We ran r²SCAN-D4//ωB97X-D3(BJ) on the reaction GeFCl(g) → GeF(g) + Cl(g) (remark: not checked against measurements) and found that its bond cleavage energy at 0 K is 4.28 eV.

When [Ni(C3H10N2)(H2O)4]2+ in water (octahedral, triplet, ligand bound by 2 amine N; ligand, in any protonation state: 1,3-diaminopropane) is calculated with B3LYP-D4/C-PCM with 12 explicit outer waters, the avg. d(Ni–N_amine) is 2.083 angstrom, the average Ni–OH₂ bond length is 2.156 angstrom, the number of solute–outer water hydrogen bonds with the solute as donor is 8 and the number of solute–outer water hydrogen bonds with the solute as acceptor is 3.

We ran r²SCAN+rVV10 on ZnEt2 adsorbed on fluorinated monoclinic ZrO2(-111), with 18.0 F per nm² (coverage 0.75 per nm², intact) (remark: the surface is metastable, as it has a lower form; a bond of the surface opens) and found that its shortest H_ads–Zr_surf bond distance is 2.33 angstrom, its maximum adsorption-induced Zn–C bond length change is 0.028 angstrom and its maximum adsorption-induced C–H bond length change is 0.010 angstrom.

We ran r²SCAN on an O atom (bonded to 2 In, 1 Ga and 1 Zn; 2.81 Å from the defect) at interstitial H (charge -1; as a hydroxyl; nearest metals Zn at 2.7 Å, Ga at 2.7 Å, Zn at 2.7 Å, In at 2.8 Å and In at 3.0 Å) in amorphous In-Ga-Zn-O (In:Ga:Zn = 4:2:3) (remark: such values missed their lab check; a learned potential made the glass; metals trap two of the electrons, and in HSE06 such forms are almost never as stable as charge +1; includes a lasting rearrangement of the glass) and found that its ¹⁷O quadrupolar coupling constant C_Q is 2.49 MHz and its electric field gradient asymmetry parameter is 0.86.

When Ni(PF3)4 on Al/Ni-terminated NiAl(110) at an initial Al adatom coverage of 12.2 × 10¹⁴ cm⁻² (1.64 nm² cell) is calculated with rev-vdW-DF2, the net Bader charge of the adsorbate is -0.14 e, the adsorption-induced work function change is -0.02 eV and the largest harmonic frequency of the adsorbed species is 895 1/cm.

When an isolated pair of neutral N and O atoms (lowest electronic state found, positive if the O end is positive) is calculated with scalar-relativistic r²SCAN, the electric dipole moment at an internuclear distance of 0.25 Å is -0.42 D, the electric dipole moment at an internuclear distance of 0.3 Å is -0.43 D, the electric dipole moment at an internuclear distance of 0.35 Å is -1.01 D, the electric dipole moment at an internuclear distance of 0.4 Å is -1.25 D, the electric dipole moment at an internuclear distance of 0.45 Å is -1.50 D and the electric dipole moment at an internuclear distance of 0.5 Å is -1.68 D.

We ran r²SCAN+rVV10 on the F-terminated α-cristobalite SiO2(101) surface (4.9 F/nm²) after adsorption of 0.6 HF molecules per nm² (1.63 nm² cell) (remark: a rebuilt layer, which a real surface needn't reach; from a provisional projection) and found that its mean F-Si ICOHP for added F bonded to 1 Si is -9.08 eV and its mean ICOBI per F–Si bond, added F with 1 Si neighbours is 0.67.

When Li replacing Si in GeSi3 (No. 115) (an ordered alloy, on the 2g site with 2 Si + 2 Ge neighbours at a mean 2.38 Å) is calculated with r²SCAN with HSE06 band edges (remark: a charge may not be stable; this method missed its lab check), the acceptor ionization energy (0/-) is 0.67 eV, the (0/-) defect level below the bottom of the conduction band is 0.25 eV, the (-/2-) defect level above the top of the valence band is 0.77 eV and the (-/2-) defect level below the bottom of the conduction band is 0.15 eV.

When one Cu atom on free-standing monolayer 1H-MoS2 with one Mo vacancy (where it lands) is calculated with r²SCAN+rVV10 (remark: this method missed its lab check), the distance from the sheet's mid-plane is 0.52 angstrom.

When the reaction MoO2Cl2 → MoOCl2* + O* at a full inhibitor layer of hexanethiol (bound by HexSH → C6H13* + S* + ½ H2; 2.6 per nm²) on bare (110) face of molybdenum (1.54 nm² cell, gas at 10 Pa) is calculated with transition-state theory on r²SCAN+rVV10 (remark: not checked against measurements; from a constrained structure, not a true saddle; other bonds change too; the inhibitors move aside, over an unknown barrier; the product can fall back, so it assumes a further step that takes 1 s; with estimated vibrations), the log10 of the net rate per site in s⁻¹ at 250 °C, ignoring competing reactions is 1.4, the log10 of the net rate per site in s⁻¹ at 400 °C, ignoring competing reactions is 1.1 and the log10 of the net rate per site in s⁻¹ at 550 °C, ignoring competing reactions is 0.8.

When Mo on B's site in cubic BAs (F-43m) (charge -1, no free-carrier scattering) is calculated with PBEsol (partly with r²SCAN force constants) + T-matrix and Boltzmann transport (remark: the same calculation in r2SCAN missed its lab check on dopants that give free carriers; from a small supercell, whose images affect the defect strongly), the number density of defects degrading the 300 K lattice thermal conductivity by 10% is 4.9e+17 per cm³ and the number density of defects degrading the 300 K lattice thermal conductivity by 50% is 5.4e+18 per cm³.

When the transition state in the aqueous cleavage of the Ga-O bond of [Ga(H2O)5-OH2]³⁺ by water (3 further explicit waters, in pure water, water exchange; at this point: Ga-O breaks) is calculated with B3LYP-D4/C-PCM (remark: continuum solvation is poor at so high a charge), the length of the Ga–O bond to the leaving group is 2.879 angstrom and the abs(ν_imag) is 107 1/cm.